Calculated properties

[HSE06-D3(BJ)//r²SCAN+rVV10 with a CCSD(T) cluster correction] hydroxylated α-quartz SiO₂(0001) (9.7 geminal silanols/nm²), etch step (*O)SiF3 + HCl(g) + NH3(g) → *OH + NH3(g) + SiClF3(g) (HCl breaking the last Si-O back bond, with NH3 as the proton's relay; once the site has reacted with 1 HF), 1.44 nm² surface cell (remark: r2SCAN+rVV10 missed its lab check on barriers; a barrierless path may exist; a higher saddle may lie on the way; a proton is already shared or passed in the adsorbed state; the saddle covers only a later part of the step): activation barrier relative to the adsorbed reactants = 1.72 eV, largest forward energy span between any two states of the reaction profile, including desorption = 1.72 eV
[ωB97M-V//r²SCAN+rVV10 with a CCSD(T) cluster correction] H-passivated Ge(110), reaction Si2H6(g) + H* → Si2H5* + H2(g) (exchange with a surface group; the molecule's Si atom gives one of its own H atoms to the leaving group, and takes the surface's) at a surface Ge atom, 1.36 nm² surface cell (remark: not checked against measurements): activation barrier relative to the adsorbed state = 2.27 eV, E_TS relative to separated reactants = 2.00 eV, barrier for the back reaction of the adsorbed products = 2.44 eV, maximum uphill energy along the full pathway through desorption, from any state to any later one = 2.27 eV